Simulation summary

Within r²SCAN with HSE06 band edges, Nb_W in trigonal TmAcWO6 (P312, no. 149) (defect formation energy minimized over growth conditions) is found to have an E_f(q = 0, EF = E_VBM) of 1.61 eV and an E_f(q = -1, EF = E_VBM) of 2.70 eV.

Within r²SCAN + SOC, double perovskite Cs2AgFeBr6 is found to have a magneto-crystalline anisotropy energy density K_MCA of -0.0011 MJ/m³ and a magneto-crystalline anisotropy energy E_MCA of -0.0021 meV per magnetic atom.

Within r²SCAN+rVV10, a tetragonal NbP(001)/tetragonal Hf5Te4(110) stack (remark: the work of separation and contact potential missed their lab checks) is found to have an ideal work of separation (W_sep) of 1.14 J/m2 and a Φ(NbP) − Φ(Hf5Te4) of 1.10 eV.

Within r²SCAN+rVV10, I41md NbAs(001) on P-3m1 SrMg2N2(10-11) (remark: this method failed a lab check: work of separation) is found to have an ideal work of separation (W_sep) of 0.72 J/m2.

monoclinic Nb2Mn3Ru (C2, no. 5) was studied in r²SCAN, where its density of states at the Fermi level equals 1.04 per eV per atom.

monoclinic In2HfS3 (P2_1/m, no. 11) was studied in HSE06 + SOC, where its undoped conductivity-to-relaxation-time ratio in the third most conductive principal direction at 900 K equals 1.0 ×10¹⁸ per Ω m s.

The 189Os Mössbauer effect in monoclinic Rb2OsO2F4 (C2/m, no. 12) was studied in r²SCAN, where its δ(Os) relative to the ¹⁸⁹Ir source equals -0.22 mm/s, its Os Mössbauer quadrupole coupling constant e²qQ equals -35.29 mm/s, its EFG tensor eigenvalue Vzz for Os equals -49.5 ×10²¹ V/m² and its asymmetry parameter of the electric field gradient at Os equals 0.04.

Within r²SCAN, the 193Ir Mössbauer spectrum of BaIr2Zn2 (I4/mmm) is found to have a quadrupole splitting (QS) at the Ir site of 1.32 mm/s, an EFG tensor eigenvalue Vzz for Ir of 8.58 ×10²¹ V/m² and an asymmetry parameter of the electric field gradient at Ir of 0.00.